Calculations on a nanosheet of NbS2 with DFT-PBE yield a WF of 6.18 eV.

With DFT (LDA), we obtain for a sheet of TaS2 (two layers, turned 180°, S over a hollow) a WF of 6.20 eV.